Crystal & Space group & Case & Method & Remark & Result \\
\hline
aqueous cleavage of the Si-O bond of SiF-O at a corner of the prism Si6O9, on the edge between its two triangles, whose other corners bear H (a cluster model of SiO2) by water & - & 3 additional explicit water molecules, pure water, associative mechanism & ωB97M-V/SMD//B3LYP-D4 & this method missed its lab check; the change with temperature is unreliable & Gibbs free energy of activation ΔG‡ at 80 °C for the greatest climb from the reactants or any previously reached minimum 69.8 kJ/mol; log10 of the reaction rate per bond in 1/s from the Eyring equation for pure water at 80 °C 2.5; Gibbs free energy of activation ΔG‡ at 160 °C for the greatest climb from the reactants or any previously reached minimum 84.1 kJ/mol; log10 of the reaction rate per bond in 1/s from the Eyring equation for pure water at 160 °C 2.8 \\
reaction Ir(MeCp)(chd)* → Ir(MeCp)* + chd* on Ir(211) precovered with 7.7 NH per nm² & - & 1.82 nm² cell, chd: 1,3-cyclohexadiene & harmonic transition-state theory on RPBE//rev-vdW-DF2 & the barrier may be far too high, as the path may not begin at the reactant's lowest pose; a lower path may have been missed; DFT didn't follow the whole path; may be too fast, as any rise to the separated fragments isn't counted & log10(reaction probability per collision from the gas) at 300 °C, site blocking by the layer ignored -33.4 \\
MgZn3Se4 & P-43m & Ti_{Zn}, ordered alloy & HSE06 & - & nearest-neighbor Ti-Se distance (charge state +2) 2.39 Å; off-center distance of the Ti dopant, charge state +2 0.01 Å; nearest-neighbor Ti-Se distance (charge state +1) 2.48 Å; off-center distance of the Ti dopant, charge state +1 0.01 Å; nearest-neighbor Ti-Se distance (charge state 0) 2.57 Å; off-center distance of the Ti dopant, charge state 0 0.01 Å \\
rhombohedral LaAlO3 & R-3c & N_{O}–V_{Al} center, charge +1, C1 symmetry, local vibrational mode: the highest of 2, mainly a stretch of O-N & r2SCAN & its lab check passed, but had no case like this & Δω_harm (¹⁴N → ¹⁵N at the defect N) -20.7 cm⁻¹; harmonic isotopic shift on replacing ¹⁶O with ¹⁸O at a site 1.34 Å from the defect's N -20.4 cm⁻¹ \\
an intermediate of the gas-phase ligand exchange W(CH3)3Br2 + Al(CH3)3 → W(CH3)4Br + Al(CH3)2Br & - & doublet, with both the old and the new bonds & ωB97X-V & - & sum of Hirshfeld charges on the atoms of the first reactant -0.04 e; integrated spin density on the atoms of reactant 1 0.96 \\
NiAl & Pm-3m & tin atoms randomly occupying aluminum lattice sites, 24% of Al sites, equivalent to 11.8 per 100 total lattice sites, no thermal vibrations, isotropic average & LDA + Kubo-Greenwood on PBEsol geometries & - & residual resistivity ρ0 9.4 μΩ cm; concentration-normalised residual resistivity of the defects 0.80 μΩ cm per % of sites \\
am-Ga2O3 & - & Ga atom (bonded to 4 O; 3.86 Å from the defect) at an O vacancy holding one H (charge +1; as H on metal; the missing O was bonded to 3 Ga; nearest metals Ga at 1.9 Å, Ga at 2.2 Å, Ga at 2.2 Å, Ga at 3.2 Å and Ga at 3.4 Å) & LAK on r2SCAN geometries & such values missed their lab check; a learned potential made the glass & ⁷¹Ga NMR quadrupolar coupling parameter C_Q -31.3 MHz \\
bare Ti(0001) & - & ordered monolayer of the phosphonic acid C4H11O3P (R-PO(OH)2 → RPO3H* + ½ H2, R = butyl), 4.49 molecules per nm², 1 per cell & r2SCAN+rVV10 on rev-vdW-DF2 geometries & not checked against measurements; r2SCAN+rVV10's magnetism here may be an artefact & bare-surface work function Φ0 4.62 eV \\
adsorbate-free Pt(111) surface & - & ordered monolayer of C6H6O (R-OH → RO* + ½ H2, R = phenyl), molecular coverage 5 nm⁻², 2 per periodic cell & r2SCAN+rVV10 on rev-vdW-DF2 geometries & not checked against measurements & monolayer formation energy per molecule from the uncoated substrate and the vapor (negative values favorable) -0.16 eV; bare-surface work function Φ0 5.84 eV \\
lone Sc atom on a free-standing graphene sheet with a 555777-type double vacancy & - & at the site where it adsorbs & r2SCAN+rVV10 & this method missed its lab check & vertical distance from the sheet midplane 1.56 Å \\
the product complex of the gas-phase ligand exchange Mo(CH2CHCH2)4 + BH3 → MoH(CH2CHCH2)3 + BH2CH2CHCH2 & - & singlet & PW6B95-D3(BJ)//ωB97X-D3(BJ) & not checked against measurements & enthalpy relative to the separated reactants at 298 K -117.5 kJ/mol \\
one V atom on free-standing monolayer 1H-WSe2 with a vacancy of one W and all its six Se neighbours & - & - & RPBE on r2SCAN+rVV10 geometries & not checked against measurements; the empty opening is metastable; leaving the opening costs more & barrier to cross the sheet from its landing position 0.63 eV \\
bare amorphous InGaZnO4 & - & band of the umbrella of CH3 bonded to Ga (mixed with the umbrella of CH3 bonded to two Zn; one mode per cell) at the reacting site after the step AlMe2* → AlMe* + Me* (earlier: AlMe3 monomer dissociates at its bond to Me), A_cell = 1.2 nm² & rev-vdW-DF2 & such values missed their lab check in r2SCAN+rVV10; one small patch, and a learned potential made the glass; the product may have lower forms & ω_harm 1191 cm⁻¹ \\
metathesis reaction Ga(C2H5)(CH3)2 + Zn(C2H5)2 → Ga(C2H5)2(CH3) + Zn(C2H5)(CH3) in the gas phase & - & - & ωB97M-V on a saddle from the learned potential OrbMol-v2 & not checked against measurements; DFT didn't confirm this saddle & saddle-point electronic energy on the singlet PES relative to the reactant asymptote -32.3 kJ/mol \\
cubic rocksalt (B1) AlN with 8.33% iron substitution on the cation sublattice & - & fully relaxed, single Al44Fe4N48 SQS & LDA & the same calculation in r2SCAN+rVV10 missed its lab check; an electronic state is unsure & total energy difference with respect to the wurtzite phase 103.8 meV per formula unit \\
the aqueous oxidation of the Si-H bond of Si(SiH3)2F-H (a cluster model of silicon) by H2O2 with NH3 & - & 3 further explicit waters, etchant at 1 mol/L, its parts already together, multistep oxidation & ωB97M-V/SMD//B3LYP-D4 & this method missed its lab check & electronic energy of the pre-reaction complex with respect to the separated reactants -32.6 kJ/mol; adduct-intermediate electronic energy measured from the reactants at infinite separation -67.4 kJ/mol; electronic energy of the post-reactive complex measured from the reactants at infinite separation -487.8 kJ/mol \\
amorphous In-Zn oxide (In:Zn = 1:2) & - & O atom (bonded to 2 In and 2 Zn; 2.98 Å from the defect) at interstitial H (charge -1; as H on metal; nearest metals Zn at 1.6 Å, In at 1.8 Å, Zn at 2.4 Å, Zn at 2.9 Å and Zn at 3.1 Å) & LAK on r2SCAN geometries & such values missed their lab check; a learned potential made the glass; usually not the lowest form at this charge & C_Q (e²qQ/h) of ¹⁷O 2.40 MHz \\
RuOF4(ads) → RuOF3(ads) + F(ads) on Ru(0001) at an O precoverage of 9.8 nm⁻² & - & lateral cell area: 1.02 nm² & harmonic transition-state theory on rev-vdW-DF2 & this method missed its lab check on clean surfaces' barriers; the layer rearranges into a higher form than its reference, and a lower one may exist; the barrier may be too high, as the path starts above the reactants' lowest state; the path may rise further; only an estimate, as no saddle converged; may be too fast, as any rise to the separated fragments isn't counted & log₁₀ of the forward rate constant kf (s⁻¹) at 200 °C 5.7; log₁₀ of the forward rate constant kf (s⁻¹) at 300 °C 7.0; log₁₀ of the forward rate constant kf (s⁻¹) at 400 °C 7.8 \\
Al3Sc & Pm-3m & Hf diffusion by exchange with a vacancy, begun from Hf on an Al site and an Al vacancy, lowest pair configuration with Hf relocated to an Sc site & optB86b-vdW on r2SCAN geometries & the same calculation in r2SCAN missed its lab check; an upper bound & Ea for diffusion at constant cv 0.97 eV \\
gaseous Pt(CO)2(NCMe) & - & name: (acetonitrile)dicarbonylplatinum & B2GP-PLYP-D3(BJ)//ωB97X-D3(BJ) & not checked against measurements; the ion may have a lower form & adiabatic EA with the anion optimized to a complex of weakly interacting fragments 0.91 eV \\
V_O–2H complex near the Al2O3/Ge(001) interface & - & interface 1 (upper Ge(001) against Al2O3) + 0.4 Å into a-Al2O3 & HSE06 & one site in one model; includes a wider rearrangement of the stack; the carrier is trapped on other atoms nearby; its rebonding leaves an atom further out short of a bond; not checked against measurements & binding energy of 2 H relative to free atoms (positive = bound), in charge state -1 before and after 4.73 eV; binding energy of 2 H relative to free atoms (positive = bound), in charge state -2 before and after 4.48 eV \\
a-InGaO (In:Ga = 2:1) & - & O atom (bonded to 4 In; 3.81 Å from the defect) at an O vacancy holding one H (charge +1; as H on metal; the missing O was bonded to 2 In and 1 Ga; nearest metals Ga at 1.9 Å, In at 2.3 Å, In at 2.6 Å, In at 3.2 Å and In at 3.4 Å) & HSE06 on r2SCAN geometries & such values missed their lab check; a learned potential made the glass & C_Q (e²qQ/h) of ¹⁷O -3.15 MHz \\
the reaction MoCl4* → MoCl3* + Cl* on Si-terminated Mo3Si(110) precovered with 14.8 H per nm² & - & 1.35 nm² cell & rev-vdW-DF2 & this method missed its lab check on clean surfaces' barriers; an adsorbed state may be short-lived; the saddle has no imaginary mode on a rigid slab; the layer rearranges into a higher form than its reference, and a lower one may exist & forward activation barrier from the adsorbed reactant 0.46 eV \\
the reaction RhCl(PF3)2* → RhCl(PF3)* + PF3* on Rh(111) precovered with 6.4 CH3 per nm² & - & 1.57 nm² cell & r2SCAN+rVV10//rev-vdW-DF2 & the same calculation in rev-vdW-DF2 missed its lab check on clean surfaces' barriers; the barrier may be too high, as the path starts above the reactants' lowest state; any barrier to entering the layer is left out; the slab's lower magnetic state isn't used & transition-state energy relative to the gas-phase reactant -2.32 eV \\
the reaction Ni(CH2CHCH2)(Cp)* → Ni(Cp)* + CH2CHCH2* on Ni-terminated δ-Ni2Si(100) (axes b < a < c) precovered with 2.9 N(CH3)2 per nm² & - & 1.05 nm² cell & rev-vdW-DF2 & this method missed its lab check on clean surfaces' barriers; the surface itself rearranges; the layer rearranges into a higher form than its reference, and a lower one may exist & transition-state energy relative to the gas-phase reactant -0.58 eV \\
bare Cu(100) & - & ordered monolayer of the sulfonic acid C6H6O3S (R-SO3H → RSO3* + ½ H2, R = phenyl), 3.94 molecules per nm², 2 per cell & BEEF-vdW on rev-vdW-DF2 geometries & this kind of calculation missed its lab check; such changes were mostly too negative & work function difference (coated minus uncoated) -1.82 eV \\
TiBr2(ads) → TiBr(ads) + Br(ads) on C54-TiSi2(131) (Si/Ti termination, a < b < c) & - & - & harmonic transition-state theory on RPBE//rev-vdW-DF2 & the saddle has no imaginary mode on a rigid slab & log₁₀ of the forward rate constant kf (s⁻¹) at 200 °C 2.3; log₁₀ of the forward rate constant kf (s⁻¹) at 300 °C 4.1; log₁₀ of the forward rate constant kf (s⁻¹) at 400 °C 5.4; log10(k_rev/s⁻¹) at 300 °C, per site at unit coverages 10.0 \\
c-BN & - & Fe_{B}, defect conc. 1E20/cm3, q = -2, 3 unpaired e⁻, excl. free-carrier scattering & PBEsol (partly with r2SCAN force constants) + T-matrix and Boltzmann transport & the same calculation in r2SCAN missed its lab check on dopants that give free carriers; the defect's scattering is probably a little low; leaves out scattering by the defect's spin or reorientation; from a small supercell, whose images affect the defect strongly & relative reduction in κph (300 K) 62 %; defect contribution to the thermal resistivity at 300 K 1.9 m K/kW \\
ZrC & Fm-3m & Mo diffusion by exchange with a vacancy, on the Zr sublattice, in a pair with one Zr vacancy & PBEsol on r2SCAN geometries & not checked against measurements & impurity–vacancy binding energy (positive if attractive) 0.79 eV \\
Si3N4 on Si(001) & - & N atom (bonded to 3 Si at 1.72 to 1.78 Å; 4.2 Å from the defect's centre; 0.3 Å into the amorphous Si3N4 from the interface) at a Si vacancy (charge -1; spin moment 1 μB; 3.8 Å into the Si from the interface) in a stack & HSE06 & one small model of the interface; atoms move off their sites & ground-state IAO charge of N -1.10 e \\
dangling bond on a silicon atom with two Si and one O nearest neighbors, in the vicinity of the Al2O3/Si(001) interface & - & 0.6 Å into the Si from interface 2, the lower (001) face of Si against Al2O3, total charge 0, reaction: Si-H + H2O → Si-OH + H2 & RPBE & one path at one site in one model; not checked against measurements & ΔE‡ (forward) 1.16 eV; back-reaction barrier, Eb,rev 1.38 eV; reaction energy, ΔE -0.22 eV \\
Si on Zr's site in amorphous Ru50Zr50 & - & mean over sites & r2SCAN & not checked against measurements; a learned potential made the glass; only 1 site gave a value; sites were chosen for an easy hop of the host's atom & defect-pair binding energy with a neighbouring V_Zr (positive: attractive, negative: repulsive) -0.03 eV; hopping barrier to a neighbouring vacant Zr site 0.23 eV \\